Calculated properties

Task: estimate the HSE result for a nearest-neighbor V(Ga)–H(i) pair in gallium(III) antimonide (GaSb) (in its lowest form at each charge) (remark: not checked against measurements).
Answer: V_rel (q = -2, E_F = VBM) -12.1 Å^3, Ω_rel for q = -2 with E_F at the conduction-band minimum -61.0 Å^3, dE_f/dε_∥ ((001) biaxial strain, tension positive, charge state -2, E_F = E_VBM) 47 meV/%, strain sensitivity of the defect formation energy under [110] uniaxial tensile stress, signed minimum over orientations (q = -2, Fermi level at VBM) 19 meV/% and max ∂E_form/∂ε for [110] uniaxial stress, tension positive, maximum taken over orientations, charge state q = -2, ε_F = VBM 27 meV/%

Q: What does r²SCAN give for the point defect Mn(i) in zinc-blende ZnS [F-43m] (in the lowest form on its migration path) (remark: not checked against measurements)?
A: The V_rel (q = +2, E_F = VBM) is 24.7 Å^3 and the Ω_rel for q = +2 with E_F at the conduction-band minimum is 43.4 Å^3.

Q: What does HSE give for a nearest-neighbor C(Al)–Ge(Al) pair in alpha-aluminum(III) oxide (in its lowest form at each charge) (remark: not checked against measurements)?
A: The V_rel (q = +2, E_F = VBM) is 3.3 Å^3, the Ω_rel for q = +2 with E_F at the conduction-band minimum is 19.7 Å^3, the dE_f/dε_∥ ((001) biaxial strain, tension positive, charge state +2, E_F = E_VBM) is 195 meV/% and the dE^f/dε under [100] uniaxial tension, charge state +2, E_F = E_V is 68 meV/%.

Q: What does DD-r2SCAN give for a nearest-neighbor Ca(Ga)–Sn(Ga) pair in gallium mononitride (GaN) (in its lowest form at each charge) (remark: not checked against measurements)?
A: The V_rel (q = +1, E_F = VBM) is 17.5 Å^3, the Ω_rel for q = +1 with E_F at the conduction-band minimum is 23.5 Å^3, the dE_f/dε_∥ ((001) biaxial strain, tension positive, charge state +1, E_F = E_VBM) is -430 meV/%, the strain sensitivity of the defect formation energy under [100] uniaxial tensile stress, signed minimum over orientations (q = +1, Fermi level at VBM) is -148 meV/% and the max ∂E_form/∂ε for [100] uniaxial stress, tension positive, maximum taken over orientations, charge state q = +1, ε_F = VBM is -143 meV/%.

Task: estimate the r²SCAN result for a nearest-neighbor Mg(Si)–O(i) pair in 4H-carborundum [P6_3mc] (in its lowest form at each charge) (remark: not checked against measurements).
Answer: V_rel (q = -2, E_F = VBM) 17.4 Å^3, Ω_rel for q = -2 with E_F at the conduction-band minimum 16.7 Å^3, dE_f/dε_∥ ((001) biaxial strain, tension positive, charge state -2, E_F = E_VBM) -443 meV/%, strain sensitivity of the defect formation energy under [100] uniaxial tensile stress, signed minimum over orientations (q = -2, Fermi level at VBM) -269 meV/% and max ∂E_form/∂ε for [100] uniaxial stress, tension positive, maximum taken over orientations, charge state q = -2, ε_F = VBM -118 meV/%

Q: What does GGA-PBEsol give for Ag on Ta's site next to a vacancy of Ta in Ta [Im-3m] (in the lowest form on its migration path) (remark: this method missed its lab check)?
A: The V_rel is -9.0 Å^3.

Q: What does r²SCAN give for a nearest-neighbor In(Hf)–N(O) pair in monoclinic hafnium(IV) oxide [P2_1/c] (in its lowest form at each charge) (remark: not checked against measurements)?
A: The V_rel (q = +1, E_F = VBM) is 5.5 Å^3 and the Ω_rel for q = +1 with E_F at the conduction-band minimum is 6.4 Å^3.

Task: estimate the DD-r2SCAN result for Se on Si's site next to Sn on Si's site in diamond cubic Si [Fd-3m] (in its lowest form at each charge).
Answer: V_rel (q = +1, E_F = VBM) 16.4 Å^3, Ω_rel for q = +1 with E_F at the conduction-band minimum 13.6 Å^3, dE_f/dε_∥ ((001) biaxial strain, tension positive, charge state +1, E_F = E_VBM) -128 meV/%, strain sensitivity of the defect formation energy under [110] uniaxial tensile stress, signed minimum over orientations (q = +1, Fermi level at VBM) -73 meV/% and max ∂E_form/∂ε for [110] uniaxial stress, tension positive, maximum taken over orientations, charge state q = +1, ε_F = VBM -47 meV/%

Task: estimate the r²SCAN result for Ta on Ga's site in zinc-blende GaAs [F-43m] (in its lowest form at each charge).
Answer: relaxation volume ΔV_rel of the 0 charge state 7.9 Å^3, dE_f/dε for biaxial strain in the (001) plane, tension positive, q = 0 -41 meV/% and strain derivative of the defect formation energy under uniaxial tension along [110], charge state 0 -20 meV/%

Q: What does r²SCAN give for Br bound to the N vacancy in tungsten mononitride (WN) [Pm-3m] (Br next to 4 W and 8 N) (remark: rough, from a coarse k-mesh)?
A: The V_rel is 15.6 Å^3.

Q: What does r2SCAN (VASP) give for substitutional Cu solute on the Ag site at a coherent (111) twin boundary in metallic silver (Ag) [Fm-3m]?
A: The ΔV_rel at a site remote from the fault plane is -10.6 Å^3.

Task: estimate the DD-r2SCAN result for a nearest-neighbor N(O)–Zn(Cu) pair in cuprite red copper oxide (in its lowest form at each charge) (remark: not checked against measurements).
Answer: relaxation volume ΔV_rel of the 0 charge state 1.2 Å^3, dE_f/dε for biaxial strain in the (001) plane, tension positive, q = 0 -2 meV/%, strain derivative of the defect formation energy for uniaxial stress along [110] (tensile strain positive), charge state 0, minimum over defect orientations -3 meV/% and dE_f/dε for uniaxial stress ∥ [110] (ε > 0 in tension, q = 0, max. over orientations) 2 meV/%

Task: estimate the r²SCAN result for a nearest-neighbor Sn(Si)–H(i) pair in alpha-quartz silicon(IV) oxide (in its lowest form at each charge) (remark: not checked against measurements).
Answer: relaxation volume ΔV_rel of the 0 charge state 30.1 Å^3

Task: estimate the DD-r2SCAN result for a nearest-neighbor Ga(Mg)–Ti(Mg) pair in magnesium monoxide (MgO) (in its lowest form at each charge) (remark: not checked against measurements).
Answer: V_rel (q = +1, E_F = VBM) 3.4 Å^3 and Ω_rel for q = +1 with E_F at the conduction-band minimum 13.8 Å^3

Task: estimate the r²SCAN result for a nearest-neighbor C(O)–C(O) pair in ordered Hf0.5Zr0.5O2 [Pc] (an ordered alloy, in its lowest form at each charge) (remark: not checked against measurements).
Answer: V_rel (q = -2, E_F = VBM) 7.1 Å^3, Ω_rel for q = -2 with E_F at the conduction-band minimum 3.0 Å^3, dE_f/dε_∥ ((001) biaxial strain, tension positive, charge state -2, E_F = E_VBM) -20 meV/% and dE^f/dε under [100] uniaxial tension, charge state -2, E_F = E_V -42 meV/%

Q: What does HSE give for a nearest-neighbor Ge(C)–C(i) pair in carbon (C) [Fd-3m] (in its lowest form at each charge) (remark: the spin is unsure)?
A: The relaxation volume ΔV_rel of the 0 charge state is 21.1 Å^3, the minimum dE_f/dε over defect orientations for biaxial tensile strain in the (001) plane, charge state 0 is -1281 meV/%, the upper bound over defect orientations of the formation energy change per unit tensile biaxial strain in the (001) plane, defect charge 0 is -708 meV/%, the strain derivative of the defect formation energy for uniaxial stress along [110] (tensile strain positive), charge state 0, minimum over defect orientations is -683 meV/% and the dE_f/dε for uniaxial stress ∥ [110] (ε > 0 in tension, q = 0, max. over orientations) is -329 meV/%.

Q: What does r²SCAN give for B diffusing interstitially in platinum dialuminide (PtAl2) [Fm-3m] (at rest B takes a site of Pt and pushes that atom out, at the highest saddle for diffusion in three dimensions, B next to 2 Al and 2 Pt) (remark: rough, from a coarse k-mesh)?
A: The V_rel is 13.3 Å^3.

Task: estimate the r²SCAN result for the point defect O(i) in titanium disilicide (TiSi2) [Cmcm].
Answer: defect relaxation volume (216-site supercell) 11.1 Å^3

Q: What does r²SCAN give for the point defect S(As) in aluminium arsenide (AlAs) (in its lowest form at each charge) (remark: not checked against measurements)?
A: The V_rel (q = +1, E_F = VBM) is -5.5 Å^3, the Ω_rel for q = +1 with E_F at the conduction-band minimum is -8.7 Å^3, the dE_f/dε_∥ ((001) biaxial strain, tension positive, charge state +1, E_F = E_VBM) is 27 meV/% and the dE^f/dε under [110] uniaxial tension, charge state +1, E_F = E_V is 13 meV/%.

Q: What does HSE give for a nearest-neighbor N(O)–V(O) pair in hafnium(IV) silicate (HfSiO4) [I4_1/amd] (in its lowest form at each charge) (remark: not checked against measurements)?
A: The V_rel (q = -1, E_F = VBM) is -0.5 Å^3, the Ω_rel for q = -1 with E_F at the conduction-band minimum is -4.5 Å^3, the dE_f/dε_∥ ((001) biaxial strain, tension positive, charge state -1, E_F = E_VBM) is -6 meV/%, the strain sensitivity of the defect formation energy under [100] uniaxial tensile stress, signed minimum over orientations (q = -1, Fermi level at VBM) is -10 meV/% and the max ∂E_form/∂ε for [100] uniaxial stress, tension positive, maximum taken over orientations, charge state q = -1, ε_F = VBM is 5 meV/%.

Task: estimate the DD-r2SCAN result for Li on Ga's site next to Zr on Ga's site in beta-Ga2O3 [C2/m] (in its lowest form at each charge) (remark: not checked against measurements).
Answer: V_rel (q = -1, E_F = VBM) 10.9 Å^3, Ω_rel for q = -1 with E_F at the conduction-band minimum 3.8 Å^3, dE_f/dε_∥ ((001) biaxial strain, tension positive, charge state -1, E_F = E_VBM) -172 meV/% and dE^f/dε under [100] uniaxial tension, charge state -1, E_F = E_V -46 meV/%

Task: estimate the GGA-PBEsol result for the point defect Ca(i) in zircon-type ZrSiO4 (in the lowest form on its migration path) (remark: not checked against measurements).
Answer: V_rel (q = +2, E_F = VBM) 16.0 Å^3 and Ω_rel for q = +2 with E_F at the conduction-band minimum 24.2 Å^3

Q: What does r²SCAN give for Cl bound to the Hf vacancy in hafnium diboride (HfB2) [P6/mmm] (Cl next to 4 B and 2 Hf) (remark: rough, from a coarse k-mesh)?
A: The V_rel is 6.0 Å^3.

Task: estimate the r²SCAN result for a nearest-neighbor V(Ge)–H(i) pair in germanium (Ge) (in its lowest form at each charge).
Answer: V_rel (q = -2, E_F = VBM) -9.5 Å^3, Ω_rel for q = -2 with E_F at the conduction-band minimum -24.4 Å^3, lowest (most negative or least positive) strain derivative of the formation energy among defect orientations, (001) biaxial tension, charge state -2, Fermi level at the valence band maximum 35 meV/%, largest (most positive) strain derivative of the formation energy among defect orientations, (001) biaxial tension, charge state -2, Fermi level at the valence band maximum 96 meV/%, strain sensitivity of the defect formation energy under [110] uniaxial tensile stress, signed minimum over orientations (q = -2, Fermi level at VBM) 2 meV/% and max ∂E_form/∂ε for [110] uniaxial stress, tension positive, maximum taken over orientations, charge state q = -2, ε_F = VBM 93 meV/%

Q: What does HSE give for a nearest-neighbor Ca(Zr)–Nb(Zr) pair in baddeleyite (zirconium(IV) oxide) (in its lowest form at each charge) (remark: not checked against measurements)?
A: The V_rel (q = -2, E_F = VBM) is 5.0 Å^3 and the Ω_rel for q = -2 with E_F at the conduction-band minimum is 6.2 Å^3.

Q: What does HSE give for O on F's site next to Y on Ca's site in CaF2 [Fm-3m] (in its lowest form at each charge) (remark: not checked against measurements)?
A: The V_rel (q = +1, E_F = VBM) is 2.0 Å^3 and the Ω_rel for q = +1 with E_F at the conduction-band minimum is 14.2 Å^3.

Q: What does r²SCAN give for the point defect Pt(i) in boron nitride (BN) [F-43m] (in the lowest form on its migration path) (remark: not checked against measurements)?
A: The relaxation volume ΔV_rel of the 0 charge state is 24.5 Å^3.

Q: What does DD-r2SCAN give for a nearest-neighbor Mg(In)–W(In) pair in bixbyite diindium trioxide [Ia-3] (in its lowest form at each charge) (remark: not checked against measurements)?
A: The V_rel (q = +2, E_F = VBM) is -5.7 Å^3, the Ω_rel for q = +2 with E_F at the conduction-band minimum is 5.7 Å^3, the lowest (most negative or least positive) strain derivative of the formation energy among defect orientations, (001) biaxial tension, charge state +2, Fermi level at the valence band maximum is 54 meV/%, the largest (most positive) strain derivative of the formation energy among defect orientations, (001) biaxial tension, charge state +2, Fermi level at the valence band maximum is 80 meV/%, the strain sensitivity of the defect formation energy under [110] uniaxial tensile stress, signed minimum over orientations (q = +2, Fermi level at VBM) is 10 meV/% and the max ∂E_form/∂ε for [110] uniaxial stress, tension positive, maximum taken over orientations, charge state q = +2, ε_F = VBM is 32 meV/%.

Task: estimate the r²SCAN result for C diffusing interstitially in tungsten silicide (WSi2) [I4/mmm] (at the highest saddle for diffusion within the (001) plane, C next to 2 Si and 2 W, host Si displaced off the lattice sites) (remark: rough, from a coarse k-mesh).
Answer: V_rel 11.7 Å^3

Task: estimate the GGA-PBEsol result for the point defect Ca(i) in bromellite (beryllium monoxide) (in the lowest form on its migration path) (remark: depends on the cell's size; not checked against measurements).
Answer: V_rel (q = +2, E_F = VBM) 23.3 Å^3 and Ω_rel for q = +2 with E_F at the conduction-band minimum 38.7 Å^3

Q: What does HSE give for the point defect Au(Si) in zinc-blende Si0.5Ge0.5 (an ordered alloy, in its lowest form at each charge) (remark: the spin is unsure; not checked against measurements)?
A: The relaxation volume ΔV_rel of the 0 charge state is 5.2 Å^3, the minimum dE_f/dε over defect orientations for biaxial tensile strain in the (001) plane, charge state 0 is -149 meV/%, the upper bound over defect orientations of the formation energy change per unit tensile biaxial strain in the (001) plane, defect charge 0 is 21 meV/%, the strain derivative of the defect formation energy for uniaxial stress along [110] (tensile strain positive), charge state 0, minimum over defect orientations is -115 meV/% and the dE_f/dε for uniaxial stress ∥ [110] (ε > 0 in tension, q = 0, max. over orientations) is 10 meV/%.

Task: estimate the HSE result for the point defect In(Cd) in cadmium(II) telluride (CdTe) (in its lowest form at each charge) (remark: not checked against measurements).
Answer: V_rel (q = +1, E_F = VBM) 6.5 Å^3, Ω_rel for q = +1 with E_F at the conduction-band minimum 20.3 Å^3, dE_f/dε_∥ ((001) biaxial strain, tension positive, charge state +1, E_F = E_VBM) -11 meV/% and dE^f/dε under [110] uniaxial tension, charge state +1, E_F = E_V -6 meV/%